First-principles data

At the r2SCAN+D3(BJ)-ATM level, Ti substituting for Zn in kesterite Cu2ZnGeS4 in I-4 (1 in 4) shows a net spin magnetisation per cell of 2 μ_B and a highest spin magnetic moment among all atomic sites of 1.287 μ_B. According to r2SCAN+rVV10, Mg incorporated on the vanadium sublattice (Mg_V) (site 1 of 2) in rhombohedral manganese vanadium zirconium oxide MnV₂ZrO₆ in R3, no. 146 (1-in-8 replacement) has a net spin magnetisation per cell of 7 μ_B and a highest spin magnetic moment among all atomic sites of 4.258 μ_B. According to r2SCAN+rVV10, Nb incorporated on the vanadium sublattice (Nb_V) in monoclinic VP₂O₇ in P2₁, no. 4 (1-in-4 replacement) has a net spin magnetisation per cell of 4 μ_B and a highest spin magnetic moment among all atomic sites of 1.225 μ_B. At the GAM level, a neutral I-site vacancy (V_I) (next to 3 Ge) in a sheet of SrGe₂I₆ (periodic cell with 27 atoms) shows a net spin magnetisation per cell of 1 μ_B and a highest spin magnetic moment among all atomic sites of 0.121 μ_B. At the LDA level, Sb incorporated on the Os sublattice (Sb_Os) in orthorhombic osmium tetrachloride in Cmmm, no. 65 (1-in-6 replacement) (remark: doubtful: the moment doesn't fit the electron count, so bands are partly filled on this k-mesh) shows a net spin magnetisation per cell of 2.723 μ_B and a highest spin magnetic moment among all atomic sites of 1.171 μ_B. At the rMS-RPBEl level, Nb substituting for Mo in CsVMo2O8 in P-3 (1 in 6) shows a net spin magnetisation per cell of 5 μ_B and a highest spin magnetic moment among all atomic sites of 1.488 μ_B. At the rVV10 level, Mn substituting for Sb (site 4 of 4) in Sb4Te3 in R-3m (12.5% Mn) (remark: doubtful: the moment doesn't fit the electron count, so bands are partly filled on this k-mesh) shows a net spin magnetisation per cell of 4.379 μ_B and a highest spin magnetic moment among all atomic sites of 4.070 μ_B. According to BEEF-vdW, Re incorporated on the In sublattice (Re_In) in zinc blende indium(III) arsenide in F4̄3m, no. 216 (3.7% Re-doped) (remark: doubtful) has a net spin magnetisation per cell of 0.481 μ_B and a highest spin magnetic moment among all atomic sites of 0.168 μ_B. According to LDA, Bi substituting for Sb in La3Mn2Sb3O14 in R-3m (1 in 6) has a net spin magnetisation per cell of 18 μ_B and a highest spin magnetic moment among all atomic sites of 4.761 μ_B. According to GGA-PBEsol, Ge incorporated on the Bi sublattice (Ge_Bi) (site 2 of 2) in rhombohedral barium bismuthate in R3, no. 146 (1-in-8 replacement) has a net spin magnetisation per cell of 1 μ_B and a highest spin magnetic moment among all atomic sites of 0.126 μ_B. At the EV93 level, Sb incorporated on the Cd sublattice (Sb_Cd) in tetragonal AgCuCdSiS₄ in I4̄, no. 82 (1-in-4 replacement) shows a net spin magnetisation per cell of 0.992 μ_B and a highest spin magnetic moment among all atomic sites of 0.306 μ_B. According to r²SCAN, a neutral F vacancy in a sheet of CuF3 (32-atom cell) (remark: doubtful: two programs disagree under PBEsol) has a net spin magnetisation per cell of 15 μ_B and a highest spin magnetic moment among all atomic sites of 1.205 μ_B. According to r2SCAN+rVV10, Sb incorporated on the Sn sublattice (Sb_Sn) in trigonal thallium tin gallium fluoride TlSnGaF₆ in P3, no. 143 (1-in-6 replacement) has a net spin magnetisation per cell of 1 μ_B and a highest spin magnetic moment among all atomic sites of 0.233 μ_B. At the MVS level, Ge incorporated on the As sublattice (Ge_As) (site 3 of 4) in rhombohedral ordered In₀.₂Al₀.₈P₀.₂As₀.₈ in R3m, no. 160 (1-in-16 replacement) (remark: doubtful: the moment doesn't fit the electron count, so bands are partly filled on this k-mesh) shows a net spin magnetisation per cell of 0.608 μ_B and a highest spin magnetic moment among all atomic sites of 0.091 μ_B. At the r²SCAN level, C incorporated on the O sublattice (C_O) (4-fold site) in HP-clinoenstatite magnesium metasilicate (8.33% C-doped) shows a net spin magnetisation per cell of 2 μ_B and a highest spin magnetic moment among all atomic sites of 0.981 μ_B. According to r²SCAN, a neutral Br-site vacancy (V_Br) (4-fold site) in monoclinic sodium thallium bromide Na₃Tl₂Br₅ in C2/m, no. 12 (periodic cell with 30 atoms) has a net spin magnetisation per cell of 1 μ_B and a highest spin magnetic moment among all atomic sites of 0.140 μ_B. At the GGA-PBEsol level, Cu substituting for Cd in Cd2MnSbO6 in C2/m (1 in 8) (remark: not the ground state) shows a net spin magnetisation per cell of 15 μ_B and a highest spin magnetic moment among all atomic sites of 3.217 μ_B. According to GGA-PBEsol, a neutral O-site vacancy (V_O) (6-fold site) in monoclinic sodium scandium chromium oxide Na₂ScCrO₄ in P2/m, no. 10 (periodic cell with 32 atoms) has a net spin magnetisation per cell of 12 μ_B and a highest spin magnetic moment among all atomic sites of 2.729 μ_B. According to SCAN+rVV10, Mn incorporated on the Nb sublattice (Mn_Nb) (3-fold site) in hexagonal perovskite Ba₅Nb₄O₁₅ (1-in-4 replacement) (remark: doubtful: the cell isn't fully relaxed) has a net spin magnetisation per cell of 2.002 μ_B and a highest spin magnetic moment among all atomic sites of 2.004 μ_B. According to r²SCAN, a neutral Y-site vacancy (V_Y) in rhombohedral rubidium lithium yttrium chloride RbLi₂YCl₆ in R3̄, no. 148 (periodic cell with 40 atoms) has a net spin magnetisation per cell of 3 μ_B and a highest spin magnetic moment among all atomic sites of 0.418 μ_B. At the GGA-PBEsol level, Hf incorporated on the vanadium sublattice (Hf_V) in monoclinic sodium hexafluorovanadate(III) in P2₁/c, no. 14 (1-in-4 replacement) shows a net spin magnetisation per cell of 7 μ_B and a highest spin magnetic moment among all atomic sites of 1.869 μ_B. According to r²SCAN, W incorporated on the Cd sublattice (W_Cd) in stannite Cu₂CdSiTe₄ in I4̄2m, no. 121 (1-in-4 replacement) (remark: doubtful: the moment doesn't fit the electron count, so bands are partly filled on this k-mesh) has a net spin magnetisation per cell of 1.852 μ_B and a highest spin magnetic moment among all atomic sites of 1.068 μ_B. According to GGA-PBEsol, a neutral H interstitial in Rb2KNbO4 in I-42m (32-atom cell) (remark: doubtful) has a net spin magnetisation per cell of 0.185 μ_B and a highest spin magnetic moment among all atomic sites of 0.006 μ_B. According to PBEsol+D3, K incorporated on the Ca sublattice (K_Ca) in fluorite calcium fluoride (6.25% K-doped) (remark: doubtful) has a net spin magnetisation per cell of 0.245 μ_B and a highest spin magnetic moment among all atomic sites of 0.014 μ_B. According to r²SCAN, Ir substituting for Co (next to 4 Co and 8 Pt) in FeCo3Pt4 in I4/mmm (1 in 12) (remark: doubtful) has a net spin magnetisation per cell of 41.86 μ_B. According to LDA, P incorporated on the O sublattice (P_O) (3-fold site) in monoclinic RbH₃O₂ in Cc, no. 9 (1-in-12 replacement) has a net spin magnetisation per cell of 1 μ_B and a highest spin magnetic moment among all atomic sites of 0.083 μ_B. According to GGA-PBEsol, In incorporated on the Sn sublattice (In_Sn) (site 2 of 2) in trigonal Hf₃Sn₂S₅Se₅ in P3m1, no. 156 (1-in-6 replacement) (remark: doubtful: the moment doesn't fit the electron count, so bands are partly filled on this k-mesh) has a net spin magnetisation per cell of 0.702 μ_B and a highest spin magnetic moment among all atomic sites of 0.189 μ_B. According to MS2, S incorporated on the Cl sublattice (S_Cl) in tetragonal Cs₂OsO₂Cl₄ in I4/mmm, no. 139 (25% S-doped) has a net spin magnetisation per cell of 1 μ_B and a highest spin magnetic moment among all atomic sites of 0.372 μ_B. At the GGA-PBEsol level, Au incorporated on the Ni sublattice (Au_Ni) (4-fold site) in triclinic NiTeO₂ in P1, no. 1 (1-in-8 replacement) shows a net spin magnetisation per cell of 1 μ_B and a highest spin magnetic moment among all atomic sites of 1.244 μ_B. According to WC, a neutral Cl-site vacancy (V_Cl) (site 2 of 2) in monoclinic Rb₄HCl₂Br in P2/m, no. 10 (periodic cell with 32 atoms) has a net spin magnetisation per cell of 1 μ_B and a highest spin magnetic moment among all atomic sites of 0.119 μ_B. At the r2SCAN+D3(BJ)-ATM level, Sb substituting for Ge in Ca2GeO4 in Fddd (1 in 6) shows a net spin magnetisation per cell of 1 μ_B and a highest spin magnetic moment among all atomic sites of 0.144 μ_B. At the GGA-PBEsol level, vanadium incorporated on the Cr sublattice in triclinic K₂MgH₄Cr₂O₁₀ in P1̄, no. 2 (1-in-6 replacement) (remark: doubtful: the cell isn't fully relaxed) shows a net spin magnetisation per cell of 1 μ_B and a highest spin magnetic moment among all atomic sites of 0.260 μ_B.